Simulation summary

* complex formation equilibrium [Ga(H2O)6]³⁺ + C4H5NO4²⁻ ⇄ [Ga(C4H5NO4)(H2O)3]⁺ + 3 H2O in aqueous medium, ligand, in any protonation state: iminodiacetate: LC-ωPBE-D3(BJ)/SMD//B3LYP-D4 with no outer waters (remark: the same calculation in ωB97M-V/SMD missed its lab check; the method's mean absolute error on like measurements is 8.8 log units) lg K for complex formation at 25 °C 36.1
* H diffusion into the Al/Sc-terminated Al3Sc(111) surface, 10.3 H/nm² adlayer (9/cell), weakest-bound atom, subsurface ≤ 2.15 Å deep → 2.15–4.3 Å deep, most stable site of each range, rest on the surface: RPBE on rescaled rev-vdW-DF2 geometries (remark: not checked against measurements) effective barrier for the overall process, ZPE not included 0.57 eV
* TiN(001)/m-HfO2(010)/TiN(001) stack, added F atom (bonded to 2 Hf at 2.06 to 2.26 Å and 1 Ti at 2.16 Å; 2.0 Å into the monoclinic HfO2(010) from the electrode's outer plane) at interstitial F (2.0 Å into the monoclinic HfO2(010) from the electrode's outer plane) in a stack: LAK ΔSCF on r2SCAN geometries (remark: atoms' shifts narrowly missed their lab check; one small model of the interface; the stack has a lower, rebuilt form; includes a wider rearrangement of the stack; atoms move off their sites; the oxide's binding energies are probably too high) F 1s XPS peak position in binding energy (EF = 0, calibrated to one measured peak) 687.24 eV
* amorphous SiO2 with 4.1 OH per nm², carrying the product of O-H* + Ru(EtCp)(dmpd) → O-Ru(EtCp)* + Hdmpd, reaction Ru(EtCp)* + H2 → RuH(EtCp)* + H* (with that H on an atom that held the fragment), lateral cell area: 1.45 nm²: r2SCAN+rVV10 (remark: not checked against measurements; one patch of a glass that a learned potential made; the precursor's own reaction is doubtful; the reference surface isn't in its lowest form; the reference surface relaxed to a lower form; the slab has a lower form) reaction barrier from the adsorbed state 0.86 eV, apparent activation energy relative to the separated reactants 0.44 eV
* the gas-phase dissociation AuMe2(PMe3) → AuMe(PMe3) + CH3: r2SCAN-D4//ωB97X-D3(BJ) (remark: not checked against measurements) bond cleavage energy at 0 K 0.24 eV
* N/Al(111) (fcc Al) at 8.1 N atoms/nm² after random deposition and annealing, average of 2 samples, 111 Å² surface supercell: DFT (r2SCAN) mean Al-N bond length at the interface with the substrate, added-atom bonds only 1.85 Å
* •C≡Si_3 centre near the polar-face 4H-SiC/SiO2 interface, 0.8 Å into the 4H-SiC from interface 2, the C face, (000-1), of 4H-SiC against SiO2, total charge 0, reaction: C-F + H2O → C-OH + HF: r2SCAN+rVV10 + transition-state theory with a kT/h prefactor (remark: one path at one site in one model; an end point may not be fully relaxed; not checked against measurements) log10(k_rev/s⁻¹) with zero-point energy correction at 125 °C -35.6, log10(k_rev/s⁻¹) with zero-point energy correction at 400 °C -15.5
* SiC (P63mc, #186), vanadium on the silicon sublattice at the Si core of a basal 90° Shockley partial, 4H polytype, Burgers vector 1/3⟨1-100⟩, line along ⟨11-20⟩, glide plane (0001), core structure: glide set, with the double-period reconstruction, one defect per 12.3 Å of line: DFT (r2SCAN) distance between V and its closest neighboring atom at the core, charge 0 2 Å, Löwdin Q(V), core site, charge state 0 1.15 e, Hirshfeld-projected atomic moment of vanadium at the dislocation core for defect charge 0 0.97 μ_B, distance of the lowest-energy site from the dislocation core centre, charge state 0 2.0 Å, ΔV/V (Voronoi) of its most favorable site in the clean core (q = 0) 8.1 %
* clean (100) surface of TiN, reaction GaCl3 → GaCl2* + Cl*, lateral cell area: 1.16 nm²: optB88-vdW//r2SCAN+rVV10 (remark: r2SCAN+rVV10 missed its lab check on barriers; a higher saddle may lie on the way; other bonds change too; the saddle may be that of another motion) apparent activation energy relative to the separated reactants -3.06 eV
* CH3C(CH)O(ads) → CH3CCH(ads) + O(ads) on NiSi(111) with mixed Ni/Si termination: RPBE//rev-vdW-DF2 intrinsic activation energy of the surface step, from the adsorbed reactant 1.28 eV
* AlMe2Cl on clean Cu(100), molecular adsorption, coverage 0.99 nm⁻²: RPA@PBEsol//r2SCAN+rVV10 (remark: not checked against measurements; counts from the monomer, though the vapour can be largely dimers) adsorbate binding energy Eb (more negative = stronger binding) -0.86 eV
* CuAu-ordered GaAlAs2, Ru in an interstitial position, ordered alloy: G0W0 from r2SCAN + r2SCAN relaxation energies (remark: a lower state may be missing; less sure for a partly filled d or f shell; not converged with the cell's size; not checked against measurements) ε(2+/+) − Ev 0.57 eV
* cyclo[CH(SiI)CHCHCHCH]* ⟶ (Cp)* + SiI* on NbSi2(10-12) with Si termination: r2SCAN+rVV10//rev-vdW-DF2 (remark: not checked against measurements; a pose with a barely broken bond is lower) ΔE of reaction with adsorbates at infinite separation -0.39 eV
* Ti-substituted Pca2₁ ZrO2, 6.25% of cation sites, (001) epitaxial film, biaxial strain of -2%, alloy modelled by one Zr30Ti2O64 SQS, spatially uniform switching via a tetragonal structure: DFT (LDA) (remark: the same calculation in r2SCAN+rVV10 missed its lab check; real films switch at far lower fields) ideal coercive field from the steepest point of the switching energy profile, forward 10.4 MV/cm, Ec,int from the path's maximum slope, backward direction 11.3 MV/cm
* clean tungsten (110) surface, reaction Mo(NMe2)4 → Mo(NMe2)3* + NMe2* (Mo(NMe2)4 = tetrakis(dimethylamido)molybdenum) at a full inhibitor layer of aniline (bound by aniline → C6H6N* + ½ H2; 2.0 per nm²), less one molecule per cell,, lateral cell area: 1.48 nm²: r2SCAN+rVV10 (remark: not checked against measurements) apparent activation energy relative to the separated reactants -2.91 eV, reaction barrier from the adsorbed state 0.10 eV, inhibitor-induced shift in transition-state energy (inhibited minus uninhibited surface, each at its best site) 1.90 eV, reaction energy from the separated reactants to the adsorbed products -3.56 eV
* one Sc atom on free-standing monolayer h-BN with a 21.8° tilt boundary of pentagons and heptagons, with B-B bonds: HSE06+rVV10 on r2SCAN+rVV10 geometries (remark: the same calculation in r2SCAN+rVV10 missed its lab check) binding energy at the most stable site, relative to the free atom (positive = bound) 1.34 eV, saddle-point energy for permeation relative to the free atom 2.12 eV, ΔE at the most stable site, relative to an adatom on the defect-free sheet -1.05 eV, energy at the top of the pass-through path measured from the adatom state on the pristine monolayer 2.40 eV
* amorphous InGaZnO4 with 6.9 OH per nm², Ti atom (bonded to 4 Cl, and to O of the surface) of intact adsorbed TiCl4, coverage 0.86 per nm²: PBEsol ΔSCF on r2SCAN+rVV10 geometries (remark: its lab check passed, but had no case like this; one small patch, and a learned potential made the glass; the surface is metastable, as it has a lower form; its calibration, in a metal, may not carry over; a bond of the surface opens; less sure, as electrons probably drifted into a level that the hole pulls down; less sure for a transition metal in a compound) Ti 2p3/2 core ionization energy (relative to the vacuum level of the surface with no adsorbate, calibrated using one experimental peak) 462.00 eV
* ScAl7N8 (Cm, #8), Zn in an interstitial position, ordered alloy, elemental reference states for all atomic chemical potentials: hybrid DFT (HSE06) (remark: a lower state may be missing; not checked against measurements) formation energy for EF in the middle of the band gap 4.39 eV, lowest-formation-energy charge state at midgap 2 e, formation energy at the VBM for charge state +2 -0.98 eV, formation energy at the VBM for charge state 0 6.58 eV
* a-Al2O3 with a surface OH coverage of 7.2 per nm², reaction O-[C3H9Si]* + MoO2Cl2 → O-MoO2Cl* + [C3H9Si]Cl at a full inhibitor layer of (diethylamino)trimethylsilane (bound by SiMe3(NEt2) + H* → SiC3H9* + C4H11N; 2.7 per nm²), less one molecule per cell,, 1.11 nm² supercell, gas pressure 10 Pa: transition-state theory on HSE06-D3(BJ)//r2SCAN+rVV10 (remark: not checked against measurements; one patch of a glass that a learned potential made; the slab has a lower form; with estimated vibrations) log10[k(400 °C)/s⁻¹] for the adsorbed precursor state reacting 1.3
* POF3 on the (111) surface of rhodium: rev-vdW-DF2 (remark: some starts fell apart, so it may be short-lived) adsorption zero-point energy difference, adsorbed minus free state -0.02 eV, net Bader charge of the adsorbate -0.61 e, ΔΦ upon adsorption (1 adsorbate per 1.01 nm²) 0.63 eV, wavenumber of the stiffest harmonic adsorbate mode 838 1/cm
* the reaction cyclo[C(CHCH3)CCHCHCH]* → cyclo[C(CCH3)CCHCHCH]* + H* on Si-terminated NiSi2(111): RPBE//rev-vdW-DF2 intrinsic activation energy of the surface step, from the adsorbed reactant 1.21 eV
* clean (111) surface of platinum, one impact of a neutral 6.8 eV Xe atom, incident at 30° from the normal, on a line that passes 0.53 Å from Pt at the top and 0.58 Å from Pt 2.3 Å below the top, slab at 0 K, depths below the host's highest atom, negative above it: r2SCAN molecular dynamics (remark: one trajectory, not a mean) projectile depth d(t = 130.2 fs) -1.82 Å, projectile depth d(t = 172.2 fs) -2.34 Å, projectile depth d(t = 208.2 fs) -2.87 Å, projectile depth d(t = 244.2 fs) -3.41 Å, projectile depth d(t = 280.2 fs) -3.94 Å
* amorphous In-Zn oxide (In:Zn = 2:1), O atom (bonded to 3 In; 2.59 Å from the defect) at an O vacancy (charge +2; the missing O was bonded to 3 In; nearest metals In at 2.1 Å, In at 2.6 Å, In at 3.4 Å, In at 3.5 Å and In at 3.5 Å): DFT (r2SCAN) (remark: such values missed their lab check; a learned potential made the glass) C_Q (e²qQ/h) of ¹⁷O 5.61 MHz, η (EFG) 0.84
* Cu2O(100) with 5.6 bridging OH per nm² (a model of copper's native oxide), reaction [C2H5O]* + Ru(tmm)(CO)3 → [C2H5O]Ru(tmm)(CO)2* + CO (Ru(tmm)(CO)3 = tricarbonyl(trimethylenemethane)ruthenium) at a full inhibitor layer of ethanol (bound by EtOH + OH* → C2H5O* + H2O; 5.6 per nm²), less one molecule per cell,, 1.43 nm² cell: r2SCAN+rVV10 (remark: a surface atom is drawn up, over an unknown barrier; an unconfirmed saddle) net Bader charge of the reacting O atom at the TS -1.11 e, net Bader charge of the reacting Ru atom at the TS 0.89 e, net Bader charge of the reacting C atom at the TS 0.91 e
* Mo(110)-(2×1)-O (θ = 1/2, 3-fold hollow sites), surface O atom (bonded to 3 Mo, and to Al of the adsorbate; 0.1 Å above the adsorbate-free surface's top heavy atom) beside intact adsorbed AlEt3, surface coverage 0.89 nm⁻²: RPBE ΔSCF on r2SCAN+rVV10 geometries (remark: its lab check passed, but had no case like this; at best metastable, as a reacted form is lower) BE(O 1s) relative to the Fermi edge with single-line experimental calibration 530.77 eV
* amorphous InGaZnO_x (In/Ga/Zn molar ratio 4/1/1), O atom (of a hydroxyl; neighbours In at 2.07 Å (which has 5 O), In at 2.16 Å (6 O); H at 0.999 Å; 1.0 Å from the defect) at interstitial H (charge +1; as a hydroxyl; nearest metals In at 2.7 Å, In at 2.8 Å, In at 2.9 Å, In at 3.0 Å and In at 3.1 Å): LAK on r2SCAN geometries (remark: such values missed their lab check; a learned potential made the glass; includes a lasting rearrangement of the glass) C_Q (e²qQ/h) of ¹⁷O -5.01 MHz, η (EFG) 0.65
* titanium–thallium neutral-atom pair in isolation, lowest state found, referenced to the free atoms: scalar-relativistic MP2 (remark: not checked against measurements; lacks spin-orbit coupling, which matters here) E_int at R = 1.8 Å 8.088 eV, E_int at R = 2 Å 3.301 eV, E_int at R = 2.2 Å 0.447 eV, E_int at R = 2.4 Å -0.144 eV
* amorphous InGaZnO_x (In/Ga/Zn molar ratio 3/1/2), In atom (with a share of the trapped electrons; neighbours O at 2.13, 2.14 and 2.26 Å; nearest metal Zn at 2.57 Å; 2.4 Å from the defect) at interstitial H (charge -1; as a hydroxyl; nearest metals In at 2.4 Å, In at 2.5 Å, Ga at 2.6 Å, Zn at 2.7 Å and Zn at 2.8 Å): LAK on r2SCAN geometries (remark: such values missed their lab check, which had only other elements; a learned potential made the glass; metals trap two of the electrons, and in HSE06 such forms are almost never as stable as charge +1) ¹¹⁵In NMR quadrupolar coupling parameter C_Q -419 MHz, η (EFG) 0.52
* amorphous Ta2O5 surface at a coverage of 4.7 OH per nm², surface O atom (bonded to H and Ta, and to Al of the adsorbate; 2.2 Å below the adsorbate-free surface's top heavy atom) beside the adsorbed product of the step O-H* + AlMe3 → O-AlMe2* + CH4, surface coverage 0.79 nm⁻²: r2SCAN+rVV10 (remark: one small patch, and a learned potential made the glass; the surface is metastable, as it has a lower form; the product may have lower forms) bond length d(O-H) 0.96 Å, bond length d(O-Ta) 2.13 Å, interatomic distance of the O-Al bond (substrate to adsorbate) 1.88 Å
* polar orthorhombic (Pca21) Hf0.5Zr0.5O2 with Co on 6.25% of the cation sites and compensating vacancies on 3.12% of the O sites, stress-free, one quasi-random Hf15Zr15Co2O62 cell, lowest unconstrained path found for polarization reversal in 32 formula units: HSE06 on r2SCAN+rVV10 geometries (remark: not checked against measurements) polarization switching barrier 25.5 meV per formula unit
* gas-phase ion-pair formation e⁻ + dmae → CH2NMe2⁻ + HCHO⁺ + e⁻, parent molecule: 2-dimethylaminoethoxyl radical: PBE0-D3(BJ)//ωB97X-D3(BJ) (remark: not checked against measurements) thermochemical threshold Eth(0 K) 11.51 eV
* YRhGa (Pnma, #62), geometry optimized at the r²SCAN level, axis convention b < a < c: r2SCAN + SOC a-axis ρ₀λ figure of merit in the constant-mean-free-path approximation 16.3 ×10⁻¹⁶ Ω m², (ρ₀λ)_b, constant mean free path 9.65 ×10⁻¹⁶ Ω m², ρλ along the c axis at constant λ 52.9 ×10⁻¹⁶ Ω m², product of bulk resistivity and electron mean free path ρ0λ (constant λ, conductivity averaged over directions) 16.3 ×10⁻¹⁶ Ω m²